Relaxed structures from a DFT study of the reaction O-H* + SiMe(OMe)3 → O-SiMe(OMe)2* + MeOH (first ligand exchange) on hydroxylated α-Al2O3(0001), with 15.3 bridging OH per nm²

They can include metastable forms, forms that only their symmetry keeps from distorting, and reference structures, such as a clean host or a free molecule. Many lattices were held, and may come from another functional. Learned potentials proposed many of the starting structures, and made any amorphous part.

A slab (49 Al, 4 C, 33 H, 87 O and 1 Si atoms), relaxed in r2SCAN+rVV10 with the first 35 atoms held:
174
Lattice="12.5758 0 0 -6.2879 10.891 0 0 0 27.5" pbc="T T F"
Al 0.001 0 6
Al 8.085 1.556 6
Al 3.594 3.112 6
Al -0.897 4.668 6
Al 7.187 6.224 6
Al 2.696 7.78 6
Al -1.796 9.335 6
O 11.002 0.59 6.137
O 1.299 1.069 6.137
O 3.871 1.453 6.137
O 6.511 2.146 6.137
O 9.383 2.625 6.137
O -0.621 3.009 6.137
O 2.019 3.702 6.137
O 4.892 4.181 6.137
O 7.464 4.565 6.137
O -2.472 5.258 6.137
O 0.401 5.737 6.137
O 2.972 6.121 6.137
O 5.612 6.814 6.137
O -4.091 7.293 6.137
O -1.519 7.677 6.137
O 1.121 8.369 6.137
O 3.994 8.848 6.137
O 6.565 9.233 6.137
O -3.37 9.925 6.137
O -0.498 10.404 6.137
O 2.074 10.789 6.137
Al 5.391 1.038 7.002
Al 0.899 2.594 7.002
Al 8.984 4.149 7.002
Al 4.492 5.705 7.002
Al 0.001 7.261 7.002
Al -4.491 8.817 7.002
Al 3.594 10.373 7.002
Al 2.697 0.521 7.281
Al 10.779 2.076 7.281
Al 6.288 3.629 7.28
Al 1.797 5.183 7.279
Al -2.694 6.741 7.277
Al 5.391 8.3 7.277
Al 0.898 9.856 7.279
O 4.278 0.066 8.277
O 6.79 0.557 8.274
O 9.599 0.929 8.279
O -0.217 1.623 8.277
O 2.293 2.122 8.288
O 5.107 2.49 8.279
O 7.867 3.179 8.279
O 10.377 3.671 8.273
O 0.617 4.041 8.283
O 3.374 4.731 8.28
O 5.884 5.228 8.279
O 8.696 5.601 8.273
O -1.117 6.29 8.273
O 1.399 6.776 8.274
O 4.203 7.153 8.277
O 6.971 7.848 8.277
O -3.091 8.34 8.276
O -0.28 8.709 8.273
O 2.487 9.399 8.281
O 4.992 9.89 8.284
O -4.77 10.27 8.273
Al 0.008 0.01 9.148
Al -0.903 4.665 9.149
Al 7.187 6.224 9.144
Al 2.69 7.771 9.135
Al 8.085 1.552 9.153
Al 3.598 3.107 9.169
Al -1.786 9.336 9.151
Al 5.385 1.039 9.613
Al 0.897 2.604 9.621
Al 8.971 4.148 9.608
Al 4.48 5.696 9.598
Al -0.007 7.255 9.603
Al -4.472 8.822 9.596
Al 3.592 10.369 9.61
O 0.193 5.622 10.441
O 1.315 8.26 10.434
O 6.587 9.476 10.439
O 8.367 0.114 10.463
O 11.186 0.469 10.471
O 1.108 0.969 10.465
O 3.859 1.676 10.453
O 6.696 2.031 10.457
O 9.191 2.517 10.46
O -0.637 3.226 10.454
O 2.207 3.606 10.515
O 4.674 4.082 10.468
O 7.446 4.797 10.454
O -2.3 5.145 10.459
O 2.971 6.311 10.481
O 5.78 6.725 10.457
O 8.298 7.188 10.455
O -1.517 7.903 10.455
O 3.82 8.711 10.483
O -3.177 9.814 10.461
O -0.675 10.297 10.461
Al 5.451 8.343 11.315
Al 2.7 0.515 11.384
Al 10.769 2.072 11.389
Al 6.263 3.629 11.389
Al 1.743 5.171 11.414
Al -2.688 6.746 11.381
Al 0.915 9.848 11.386
Al 12.553 0.034 11.727
Al 8.053 1.59 11.725
Al -0.94 4.68 11.717
Al 7.188 6.237 11.711
Al 2.646 7.758 11.681
Al -1.806 9.361 11.719
Al 3.57 3.135 11.764
H 4.63 6.268 12.444
O 5.123 2.635 12.537
O 5.959 5.182 12.507
O 1.533 6.653 12.522
O 6.963 0.421 12.607
O 9.595 1.101 12.567
O -0.437 1.541 12.632
O 2.432 1.965 12.593
O 7.637 3.119 12.608
O 10.511 3.551 12.604
O 0.58 4.213 12.564
O 8.711 5.767 12.557
O -1.326 6.215 12.611
H -0.563 6.821 12.614
O 4.228 7.179 12.631
O 6.761 7.769 12.589
O -2.939 8.227 12.597
H 7.512 8.389 12.637
O -0.262 8.873 12.557
O 2.311 9.265 12.619
O 5.13 9.737 12.572
H 3.061 9.886 12.642
O -4.777 10.416 12.558
O -2.217 10.873 12.621
H 4.799 0.63 12.659
H 0.307 2.171 12.664
H 8.381 3.743 12.652
O 3.186 4.548 12.889
H 7.356 0.16 13.444
H 5.212 3.027 13.43
H -1.655 3.286 13.432
H 5.89 4.891 13.442
H -2.551 7.932 13.425
H 5.491 9.415 13.404
H 9.762 1.379 13.469
H 2.777 1.707 13.453
H 0.757 4.531 13.473
H 8.87 5.978 13.477
H 1.581 6.379 13.47
H -0.094 9.131 13.464
H -4.591 10.664 13.465
H 4.044 7.084 13.624
Si 3.285 4.674 14.545
O 5.021 4.143 14.664
O 1.618 5.358 14.688
O 3.799 6.282 15.004
H 5.881 6.5 15.127
H 1.711 2.913 15.322
H 3.383 2.317 15.5
C 2.732 3.192 15.601
H 5.791 2.491 15.653
H 0.114 6.301 15.698
C 4.972 6.636 15.724
C 5.657 3.574 15.786
H 6.651 4.021 15.909
C 1.084 5.833 15.9
H 4.885 7.694 15.992
H 1.746 6.579 16.359
H 0.924 5.017 16.618
H 5.068 6.058 16.647
H 2.707 3.428 16.671
H 5.095 3.73 16.714

A slab (49 Al, 4 C, 33 H, 87 O and 1 Si atoms), relaxed in r2SCAN+rVV10 with the first 35 atoms held:
174
Lattice="12.5758 0 0 -6.2879 10.891 0 0 0 27.5" pbc="T T F"
Al 0.001 0 6
Al 8.085 1.556 6
Al 3.594 3.112 6
Al -0.897 4.668 6
Al 7.187 6.224 6
Al 2.696 7.78 6
Al -1.796 9.335 6
O 11.002 0.59 6.137
O 1.299 1.069 6.137
O 3.871 1.453 6.137
O 6.511 2.146 6.137
O 9.383 2.625 6.137
O -0.621 3.009 6.137
O 2.019 3.702 6.137
O 4.892 4.181 6.137
O 7.464 4.565 6.137
O -2.472 5.258 6.137
O 0.401 5.737 6.137
O 2.972 6.121 6.137
O 5.612 6.814 6.137
O -4.091 7.293 6.137
O -1.519 7.677 6.137
O 1.121 8.369 6.137
O 3.994 8.848 6.137
O 6.565 9.233 6.137
O -3.37 9.925 6.137
O -0.498 10.404 6.137
O 2.074 10.789 6.137
Al 5.391 1.038 7.002
Al 0.899 2.594 7.002
Al 8.984 4.149 7.002
Al 4.492 5.705 7.002
Al 0.001 7.261 7.002
Al -4.491 8.817 7.002
Al 3.594 10.373 7.002
Al 2.697 0.521 7.281
Al 10.779 2.075 7.281
Al 6.288 3.629 7.28
Al 1.797 5.183 7.279
Al -2.694 6.741 7.276
Al 5.391 8.3 7.276
Al 0.898 9.856 7.278
O 4.278 0.066 8.278
O 6.79 0.556 8.275
O 9.599 0.929 8.279
O -0.217 1.623 8.277
O 2.293 2.122 8.288
O 5.107 2.489 8.279
O 7.867 3.179 8.279
O 10.377 3.671 8.274
O 0.617 4.041 8.283
O 3.374 4.731 8.28
O 5.884 5.228 8.279
O 8.696 5.601 8.274
O -1.117 6.29 8.274
O 1.399 6.776 8.274
O 4.203 7.153 8.277
O 6.971 7.848 8.277
O -3.09 8.34 8.276
O -0.28 8.709 8.274
O 2.487 9.399 8.281
O 4.992 9.89 8.285
O -4.769 10.27 8.274
Al 0.008 0.01 9.148
Al -0.903 4.665 9.149
Al 7.187 6.224 9.144
Al 2.69 7.771 9.135
Al 8.084 1.552 9.153
Al 3.598 3.107 9.169
Al -1.786 9.336 9.15
Al 5.385 1.039 9.613
Al 0.896 2.604 9.621
Al 8.971 4.148 9.608
Al 4.481 5.696 9.597
Al -0.007 7.255 9.603
Al -4.472 8.821 9.596
Al 3.592 10.369 9.61
O 0.193 5.622 10.441
O 1.315 8.26 10.434
O 6.587 9.476 10.44
O 8.368 0.114 10.463
O 11.186 0.469 10.471
O 1.108 0.969 10.465
O 3.859 1.676 10.453
O 6.697 2.03 10.457
O 9.191 2.518 10.461
O -0.637 3.226 10.455
O 2.207 3.605 10.515
O 4.675 4.081 10.468
O 7.447 4.796 10.454
O -2.3 5.145 10.46
O 2.972 6.311 10.481
O 5.78 6.724 10.456
O 8.298 7.188 10.456
O -1.517 7.903 10.456
O 3.82 8.711 10.483
O -3.178 9.813 10.462
O -0.676 10.297 10.462
Al 5.451 8.343 11.316
Al 2.699 0.514 11.385
Al 10.769 2.072 11.388
Al 6.264 3.628 11.389
Al 1.743 5.171 11.414
Al -2.689 6.745 11.382
Al 0.914 9.848 11.386
Al 12.553 0.033 11.728
Al 8.053 1.59 11.725
Al -0.939 4.68 11.717
Al 7.187 6.236 11.71
Al 2.646 7.759 11.681
Al -1.806 9.36 11.719
Al 3.571 3.133 11.763
H 4.626 6.268 12.44
O 5.123 2.633 12.535
O 5.96 5.18 12.506
O 1.534 6.653 12.522
O 6.965 0.42 12.608
O 9.595 1.102 12.569
O -0.437 1.54 12.633
O 2.433 1.965 12.594
O 7.637 3.118 12.609
O 10.513 3.551 12.606
O 0.581 4.213 12.564
O 8.71 5.767 12.557
O -1.326 6.215 12.612
H -0.563 6.821 12.613
O 4.227 7.179 12.629
O 6.76 7.768 12.589
O -2.939 8.226 12.599
H 7.512 8.388 12.638
O -0.262 8.873 12.558
O 2.311 9.265 12.619
O 5.131 9.736 12.572
H 3.061 9.886 12.639
O -4.778 10.416 12.56
O -2.217 10.873 12.622
H 4.798 0.63 12.658
H 0.308 2.17 12.664
H 8.38 3.743 12.653
O 3.188 4.548 12.888
H 7.363 0.157 13.442
H 5.212 3.025 13.429
H -1.648 3.283 13.431
H 5.89 4.887 13.44
H -2.546 7.93 13.425
H 5.491 9.415 13.405
H 9.761 1.385 13.469
H 2.78 1.706 13.452
H 0.758 4.532 13.473
H 8.866 5.984 13.477
H 1.583 6.377 13.469
H -0.097 9.138 13.464
H -4.595 10.671 13.466
H 4.045 7.084 13.622
Si 3.289 4.673 14.544
O 5.024 4.136 14.66
O 1.624 5.36 14.688
O 3.808 6.279 15.001
H 5.894 6.476 15.108
H 1.715 2.914 15.322
H 3.386 2.319 15.506
H 5.804 2.486 15.645
C 2.734 3.194 15.603
H 0.107 6.281 15.699
C 4.99 6.63 15.709
C 5.664 3.568 15.781
H 6.655 4.021 15.905
C 1.095 5.851 15.897
H 4.916 7.693 15.96
H 1.74 6.63 16.322
H 0.976 5.051 16.64
H 5.085 6.066 16.64
H 2.707 3.433 16.672
H 5.1 3.718 16.709

A slab (49 Al, 4 C, 33 H, 87 O and 1 Si atoms), relaxed in r2SCAN+rVV10 with the first 35 atoms held:
174
Lattice="12.5758 0 0 -6.2879 10.891 0 0 0 27.5" pbc="T T F"
Al 0.001 0 6
Al 8.085 1.556 6
Al 3.594 3.112 6
Al -0.897 4.668 6
Al 7.187 6.224 6
Al 2.696 7.78 6
Al -1.796 9.335 6
O 11.002 0.59 6.137
O 1.299 1.069 6.137
O 3.871 1.453 6.137
O 6.511 2.146 6.137
O 9.383 2.625 6.137
O -0.621 3.009 6.137
O 2.019 3.702 6.137
O 4.892 4.181 6.137
O 7.464 4.565 6.137
O -2.472 5.258 6.137
O 0.401 5.737 6.137
O 2.972 6.121 6.137
O 5.612 6.814 6.137
O -4.091 7.293 6.137
O -1.519 7.677 6.137
O 1.121 8.369 6.137
O 3.994 8.848 6.137
O 6.565 9.233 6.137
O -3.37 9.925 6.137
O -0.498 10.404 6.137
O 2.074 10.789 6.137
Al 5.391 1.038 7.002
Al 0.899 2.594 7.002
Al 8.984 4.149 7.002
Al 4.492 5.705 7.002
Al 0.001 7.261 7.002
Al -4.491 8.817 7.002
Al 3.594 10.373 7.002
Al 2.695 0.518 7.28
Al 10.78 2.074 7.28
Al 6.29 3.63 7.278
Al 1.798 5.187 7.28
Al -2.695 6.743 7.277
Al 5.389 8.3 7.279
Al 0.9 9.855 7.278
O 4.277 0.068 8.279
O 6.788 0.56 8.276
O 9.599 0.932 8.275
O -0.214 1.626 8.278
O 2.296 2.122 8.289
O 5.11 2.489 8.279
O 7.869 3.177 8.279
O 10.381 3.67 8.276
O 0.62 4.043 8.285
O 3.374 4.728 8.284
O 5.884 5.221 8.279
O 8.697 5.598 8.273
O -1.114 6.29 8.275
O 1.4 6.778 8.277
O 4.202 7.149 8.277
O 6.971 7.847 8.273
O -3.092 8.339 8.273
O -0.282 8.711 8.274
O 2.48 9.402 8.274
O 4.991 9.894 8.275
O -4.773 10.269 8.276
Al -0.9 4.667 9.144
Al 7.183 6.224 9.143
Al 2.694 7.781 9.149
Al -1.793 9.333 9.147
Al 0 0.001 9.153
Al 8.089 1.553 9.152
Al 3.603 3.11 9.152
Al 5.395 1.036 9.607
Al 0.896 2.596 9.616
Al 8.974 4.148 9.606
Al 4.488 5.704 9.61
Al 0 7.263 9.603
Al -4.495 8.818 9.603
Al 3.594 10.369 9.609
O 5.799 6.713 10.445
O 8.308 7.185 10.448
O 1.315 8.252 10.446
O 8.362 0.122 10.456
O 11.188 0.483 10.455
O 1.109 0.962 10.46
O 3.87 1.677 10.455
O 6.694 2.037 10.465
O 9.194 2.52 10.463
O -0.622 3.232 10.469
O 2.196 3.604 10.523
O 4.681 4.072 10.481
O 7.456 4.791 10.456
O -2.294 5.144 10.457
O 0.199 5.627 10.454
O 2.971 6.308 10.483
O -1.516 7.901 10.456
O 3.806 8.727 10.452
O 6.564 9.46 10.451
O -3.18 9.808 10.457
O -0.679 10.297 10.462
Al 2.691 0.502 11.364
Al 10.776 2.065 11.386
Al 6.287 3.64 11.392
Al 1.753 5.195 11.397
Al -2.691 6.746 11.376
Al 5.4 8.308 11.395
Al 0.917 9.842 11.377
Al 12.547 0.007 11.729
Al 8.059 1.581 11.722
Al 3.579 3.11 11.722
Al -0.948 4.68 11.705
Al 7.188 6.25 11.702
Al 2.698 7.779 11.715
Al -1.807 9.353 11.715
O 6.003 5.158 12.521
O -4.764 10.416 12.545
O 6.951 0.43 12.609
H 4.831 0.593 12.638
O 9.601 1.101 12.56
O -0.425 1.536 12.629
O 2.446 1.958 12.578
O 5.121 2.647 12.571
O 7.641 3.101 12.624
O 10.52 3.548 12.605
O 0.577 4.256 12.626
O 8.717 5.763 12.551
O -1.319 6.213 12.614
H 4.493 6.399 12.568
O 1.547 6.662 12.552
H -0.565 6.83 12.61
O 4.238 7.339 12.61
O 6.786 7.766 12.59
O -2.932 8.222 12.603
H 7.518 8.406 12.628
O -0.266 8.873 12.559
O 2.287 9.302 12.607
O 5.113 9.777 12.556
H 3.051 9.907 12.634
O -2.214 10.872 12.621
H 0.334 2.142 12.655
H 8.38 3.732 12.672
O 3.171 4.547 12.823
H 7.371 0.138 13.424
H 2.841 1.603 13.377
H -1.644 3.259 13.424
H -2.526 7.922 13.422
H 9.786 1.316 13.474
H 5.378 2.889 13.463
H 0.581 4.734 13.462
H 5.981 5.003 13.471
H 8.864 6.016 13.463
H 1.781 6.525 13.485
H -0.095 9.148 13.46
H 5.235 9.521 13.484
H -4.603 10.61 13.468
H 4.592 7.894 14.213
Si 3.213 4.497 14.429
H 1.554 2.74 14.929
O 4.788 4.675 14.925
O 2.309 5.782 14.942
H 6.648 7.451 14.971
O 4.82 8.446 15.003
H 3.186 2.135 15.273
C 2.535 3.015 15.324
C 5.918 7.859 15.679
C 5.299 4.227 16.174
H 6.362 4.477 16.207
C 2.4 6.405 16.219
H 5.191 3.142 16.284
H 3.277 7.055 16.259
H 6.401 8.636 16.279
H 2.418 3.256 16.387
H 1.505 7.014 16.359
H 5.593 7.057 16.359
H 4.798 4.718 17.015
H 2.439 5.659 17.022

A slab (49 Al, 4 C, 33 H, 87 O and 1 Si atoms), relaxed in r2SCAN+rVV10 with the first 35 atoms held:
174
Lattice="12.5758 0 0 -6.2879 10.891 0 0 0 27.5" pbc="T T F"
Al 0.001 0 6
Al 8.085 1.556 6
Al 3.594 3.112 6
Al -0.897 4.668 6
Al 7.187 6.224 6
Al 2.696 7.78 6
Al -1.796 9.335 6
O 11.002 0.59 6.137
O 1.299 1.069 6.137
O 3.871 1.453 6.137
O 6.511 2.146 6.137
O 9.383 2.625 6.137
O -0.621 3.009 6.137
O 2.019 3.702 6.137
O 4.892 4.181 6.137
O 7.464 4.565 6.137
O -2.472 5.258 6.137
O 0.401 5.737 6.137
O 2.972 6.121 6.137
O 5.612 6.814 6.137
O -4.091 7.293 6.137
O -1.519 7.677 6.137
O 1.121 8.369 6.137
O 3.994 8.848 6.137
O 6.565 9.233 6.137
O -3.37 9.925 6.137
O -0.498 10.404 6.137
O 2.074 10.789 6.137
Al 5.391 1.038 7.002
Al 0.899 2.594 7.002
Al 8.984 4.149 7.002
Al 4.492 5.705 7.002
Al 0.001 7.261 7.002
Al -4.491 8.817 7.002
Al 3.594 10.373 7.002
Al 2.695 0.518 7.277
Al 10.78 2.075 7.28
Al 6.288 3.63 7.278
Al 1.797 5.187 7.278
Al -2.693 6.742 7.28
Al 5.389 8.3 7.28
Al 0.9 9.854 7.28
O 4.278 0.063 8.279
O 6.788 0.56 8.279
O 9.598 0.935 8.278
O -0.215 1.621 8.278
O 2.297 2.11 8.269
O 5.107 2.487 8.277
O 7.866 3.181 8.284
O 10.378 3.672 8.278
O 0.613 4.043 8.273
O 3.38 4.735 8.271
O 5.89 5.228 8.279
O 8.698 5.599 8.281
O -1.114 6.289 8.279
O 1.401 6.782 8.278
O 4.209 7.155 8.279
O 6.971 7.847 8.28
O -3.092 8.337 8.277
O -0.28 8.71 8.278
O 2.479 9.404 8.28
O 4.992 9.896 8.277
O -4.772 10.265 8.278
Al 3.591 3.111 9.135
Al 7.185 6.227 9.147
Al -1.792 9.33 9.15
Al 8.087 1.555 9.153
Al -0.897 4.665 9.151
Al 2.698 7.782 9.159
Al -6.285 10.89 9.154
Al 5.388 1.032 9.606
Al 0.893 2.588 9.604
Al 8.978 4.154 9.61
Al 4.49 5.707 9.603
Al 0.006 7.259 9.608
Al -4.49 8.821 9.606
Al 3.592 10.376 9.61
O 2.209 3.587 10.431
O 8.362 0.13 10.462
O 11.186 0.484 10.465
O 1.112 0.958 10.46
O 3.866 1.663 10.456
O 6.687 2.034 10.471
O 9.188 2.528 10.469
O -0.626 3.232 10.456
O 4.7 4.073 10.457
O 7.452 4.796 10.473
O -2.288 5.144 10.472
O 0.213 5.628 10.459
O 2.978 6.332 10.464
O 5.795 6.709 10.471
O 8.306 7.187 10.457
O -1.514 7.897 10.46
O 1.315 8.246 10.468
O 3.804 8.744 10.459
O 6.568 9.463 10.459
O -3.18 9.806 10.469
O -0.676 10.294 10.464
Al 2.694 0.499 11.4
Al 10.777 2.077 11.383
Al 6.272 3.631 11.376
Al 1.802 5.174 11.368
Al -2.684 6.738 11.382
Al 5.39 8.329 11.39
Al 0.918 9.845 11.38
Al -0.017 0.028 11.727
Al 8.053 1.59 11.725
Al 3.55 3.085 11.686
Al -0.904 4.685 11.725
Al 7.179 6.264 11.704
Al 2.701 7.775 11.74
Al -1.803 9.35 11.716
O 0.641 4.202 12.536
O 6.947 0.439 12.617
H 4.822 0.603 12.64
O 9.596 1.126 12.573
O -0.417 1.555 12.625
O 2.412 1.98 12.556
H 0.34 2.171 12.607
O 5.099 2.676 12.563
O 7.633 3.127 12.622
O -2.031 3.559 12.617
H 8.385 3.745 12.646
O 3.142 4.581 12.622
O 5.976 5.175 12.609
O 8.699 5.764 12.57
O -1.313 6.207 12.63
O 1.57 6.642 12.603
H -0.554 6.82 12.641
O 4.247 7.436 12.628
O 6.781 7.779 12.612
O -2.926 8.214 12.609
H 7.524 8.407 12.645
O -0.262 8.87 12.562
O 2.282 9.314 12.615
O 5.123 9.808 12.578
H 3.054 9.908 12.644
O -4.768 10.421 12.573
O -2.21 10.865 12.627
H 3.979 5.051 12.707
H 4.666 6.584 12.789
H 7.384 0.135 13.418
H -1.598 3.249 13.418
H 0.949 4.369 13.433
H -2.505 7.917 13.421
H 5.376 9.437 13.427
H 9.766 1.404 13.474
H 2.655 1.897 13.487
H 5.198 2.967 13.472
H 6.322 4.875 13.457
H 8.855 6.061 13.467
H 1.891 6.344 13.459
H -0.083 9.136 13.464
H -4.602 10.716 13.47
H 4.293 0.732 14.962
H 5.34 6.519 15.095
H -0.382 4.955 15.215
O 3.164 2.409 15.275
O 1.63 4.592 15.253
O 4.302 4.77 15.377
H 3.614 6.745 15.387
H 0.055 3.279 15.637
C 4.231 1.546 15.687
H 5.188 2.079 15.703
C 4.49 6.154 15.675
C 0.323 4.333 15.773
Si 2.998 3.927 15.869
H 4.03 1.141 16.685
H 4.693 6.296 16.744
H 0.263 4.589 16.836
C 2.897 3.886 17.721
H 2.111 3.211 18.07
H 3.843 3.543 18.149
H 2.692 4.879 18.132

A slab (49 Al, 4 C, 33 H, 87 O and 1 Si atoms), relaxed in r2SCAN+rVV10 with the first 35 atoms held:
174
Lattice="12.5758 0 0 -6.2879 10.891 0 0 0 27.5" pbc="T T F"
Al 0.001 0 6
Al 8.085 1.556 6
Al 3.594 3.112 6
Al -0.897 4.668 6
Al 7.187 6.224 6
Al 2.696 7.78 6
Al -1.796 9.335 6
O 11.002 0.59 6.137
O 1.299 1.069 6.137
O 3.871 1.453 6.137
O 6.511 2.146 6.137
O 9.383 2.625 6.137
O -0.621 3.009 6.137
O 2.019 3.702 6.137
O 4.892 4.181 6.137
O 7.464 4.565 6.137
O -2.472 5.258 6.137
O 0.401 5.737 6.137
O 2.972 6.121 6.137
O 5.612 6.814 6.137
O -4.091 7.293 6.137
O -1.519 7.677 6.137
O 1.121 8.369 6.137
O 3.994 8.848 6.137
O 6.565 9.233 6.137
O -3.37 9.925 6.137
O -0.498 10.404 6.137
O 2.074 10.789 6.137
Al 5.391 1.038 7.002
Al 0.899 2.594 7.002
Al 8.984 4.149 7.002
Al 4.492 5.705 7.002
Al 0.001 7.261 7.002
Al -4.491 8.817 7.002
Al 3.594 10.373 7.002
Al 2.696 0.519 7.279
Al 10.78 2.075 7.279
Al 6.288 3.631 7.279
Al 1.798 5.187 7.279
Al -2.694 6.743 7.278
Al 5.39 8.298 7.279
Al 0.899 9.854 7.279
O 4.276 0.066 8.279
O 6.788 0.559 8.278
O 9.599 0.932 8.279
O -0.216 1.622 8.28
O 2.296 2.115 8.278
O 5.108 2.487 8.278
O 7.869 3.178 8.28
O 10.381 3.671 8.277
O 0.616 4.042 8.276
O 3.377 4.734 8.28
O 5.889 5.226 8.277
O 8.7 5.599 8.278
O -1.115 6.29 8.276
O 1.398 6.783 8.275
O 4.208 7.155 8.278
O 6.97 7.846 8.279
O -3.095 8.339 8.275
O -0.282 8.711 8.276
O 2.481 9.403 8.279
O 4.991 9.895 8.278
O -4.774 10.268 8.278
Al -0.895 4.668 9.146
Al 7.187 6.222 9.148
Al -1.795 9.332 9.148
Al 0.002 -0.001 9.15
Al 8.087 1.554 9.151
Al 3.595 3.11 9.15
Al 2.694 7.778 9.151
Al 5.388 1.037 9.607
Al 0.897 2.595 9.607
Al 8.981 4.149 9.606
Al 4.487 5.706 9.608
Al -0.001 7.263 9.607
Al -4.493 8.819 9.606
Al 3.591 10.372 9.608
O 8.362 0.122 10.464
O 11.187 0.477 10.468
O 1.111 0.965 10.464
O 3.87 1.679 10.46
O 6.696 2.033 10.466
O 9.196 2.52 10.465
O -0.623 3.231 10.46
O 2.201 3.589 10.47
O 4.706 4.076 10.462
O 7.464 4.789 10.462
O -2.292 5.143 10.466
O 0.211 5.628 10.451
O 2.968 6.344 10.461
O 5.799 6.7 10.463
O 8.298 7.189 10.463
O -1.527 7.899 10.45
O 1.31 8.261 10.458
O 3.808 8.742 10.464
O 6.564 9.458 10.46
O -3.186 9.813 10.463
O -0.686 10.298 10.462
Al 2.697 0.52 11.379
Al 10.781 2.073 11.382
Al 6.29 3.629 11.381
Al 1.792 5.186 11.395
Al -2.693 6.741 11.381
Al 5.392 8.298 11.381
Al 0.899 9.851 11.387
Al 12.556 0.022 11.72
Al 8.064 1.574 11.719
Al 3.572 3.135 11.718
Al -0.915 4.684 11.706
Al 7.164 6.243 11.712
Al 2.676 7.793 11.72
Al -1.821 9.355 11.714
O -0.278 8.878 12.537
O 6.937 0.442 12.602
H 4.829 0.593 12.641
O 9.606 1.103 12.57
O -0.42 1.544 12.628
O 2.453 1.998 12.612
O 5.114 2.656 12.563
O 7.662 3.096 12.627
O -2.035 3.555 12.614
O 0.613 4.231 12.583
O 3.172 4.655 12.622
O 6.046 5.108 12.609
H 3.914 5.285 12.644
O 8.703 5.776 12.578
O -1.312 6.213 12.605
O 1.534 6.677 12.581
H -0.555 6.829 12.606
O 4.222 7.318 12.555
O 6.767 7.764 12.624
O -2.93 8.218 12.617
H 7.52 8.382 12.639
O 2.277 9.318 12.627
O 5.148 9.776 12.609
H 3.032 9.934 12.647
O -4.764 10.431 12.558
O -2.221 10.878 12.622
H 0.334 2.161 12.654
H 8.417 3.711 12.654
H 7.313 0.138 13.432
H 2.875 1.686 13.417
H -1.595 3.248 13.412
H 6.466 4.814 13.422
H -2.497 7.943 13.432
H 5.559 9.479 13.425
H 9.763 1.398 13.468
H 5.291 2.927 13.464
H 0.727 4.608 13.464
H 8.817 6.127 13.463
H 1.766 6.405 13.476
H 4.399 7.546 13.468
H -0.139 8.982 13.478
H -4.583 10.678 13.465
H -1.94 5.354 14.69
H 2.572 4.072 14.922
H 1.524 8.65 14.862
O 1.142 5.492 15.211
O -0.241 7.745 15.506
C 1.891 4.379 15.718
C 0.818 8.688 15.7
H 0.373 9.686 15.749
C -1.712 5.36 15.761
H 1.223 3.547 15.969
Si -0.098 6.202 16.024
H -1.683 4.327 16.121
H -2.521 5.873 16.29
H 2.446 4.673 16.611
H 1.354 8.5 16.638
O 0.387 6.168 17.592
H -0.649 7.78 18.418
C -0.402 6.732 18.628
H -1.335 6.173 18.766
H 0.17 6.686 19.556
